Calculated properties

formula	space group	case	functional	remark	substitution energy [eV]
tiemannite (mercury(II) selenide)	-	Ir substituting for Hg, site fraction 1/16	GGA-PBEsol	-	2.09
In3B2As4Sb	P1	S substituting for As (site 2 of 4), site fraction 1/16	HSE	doubtful: it includes the strain energy of another functional's geometry	-0.01